Simulation summary

Q: What does r2SCAN give for cation-ordered wurtzite N4WZn3?
A: The mass density is 7.43 g/cm^3, the E_hull (compound itself excluded from the hull) is -188 meV atom⁻¹ and the cohesion energy is 4.36 eV/atom.